Simulation summary

Sc2V2Ge2N in I4/mmm, Sn substituting for Ge, 1 in 10 by r²SCAN+D3(BJ)-ATM (remark: doubtful: the cells may differ in a second way, such as a distortion that only some of them made, so their differences needn't come from the stated change) => mean density of states in a window of roughly ±0.4 eV centred on EF 0.592 states/eV per atom
LiIr2AgO6 in No. 146, neutral Ir vacancy (site 1 of 2), 40-atom cell by DFT-PBEsol => mean density of states in a window of roughly ±0.4 eV centred on EF 0.604 states/eV per atom
ZrTa2MoC3 in Cm by HSE12s => mean density of states in a window of roughly ±0.4 eV centred on EF 0.187 states/eV per atom
Mo2VSnS8 in No. 156 by DFT-r2SCAN => mean density of states in a window of roughly ±0.4 eV centred on EF 0.134 states/eV per atom, spin polarisation near the Fermi level -6.20 %, largest on-site spin moment 1.076 μ_B
Sc3Zr3MnAs2 in P31m, Ta substituting for Zr, 1 in 9 by DFT-PBEsol => mean density of states in a window of roughly ±0.4 eV centred on EF 1.070 states/eV per atom
Zr6CO2 in No. 162 by DFT-HSE06 => mean density of states in a window of roughly ±0.4 eV centred on EF 0.585 states/eV per atom, Hill shear modulus 68.16 GPa, E_Hill 180.5 GPa, elastic stiffness c11 288.6 GPa, elastic stiffness c12 119.8 GPa, elastic stiffness c13 106.6 GPa
MgZr3N in No. 47 by DFT (LDA) => mean density of states in a window of roughly ±0.4 eV centred on EF 0.649 states/eV per atom
alpha-TiAu, Ti-site Ru, 1 in 16 by DFT-HSE06 => mean density of states in a window of roughly ±0.4 eV centred on EF 0.430 states/eV per atom
Fe2NiB in No. 62 by r²SCAN-L => mean density of states in a window of roughly ±0.4 eV centred on EF 0.703 states/eV per atom, spin polarisation near the Fermi level -34.72 %, largest on-site spin moment 2.134 μ_B
Ti2FePt in No. 123, Ti-site Zr, 1 in 16 by DFT-HSE06 => mean density of states in a window of roughly ±0.4 eV centred on EF 0.517 states/eV per atom
TiRuPtAl in No. 99, Ti-site Nb, 1 in 8 by DFT (LDA) => mean density of states in a window of roughly ±0.4 eV centred on EF 0.672 states/eV per atom
Sr2CaInN in No. 123, Sr-site La, 1 in 16 by r²SCAN+SOC => mean density of states in a window of roughly ±0.4 eV centred on EF 0.759 states/eV per atom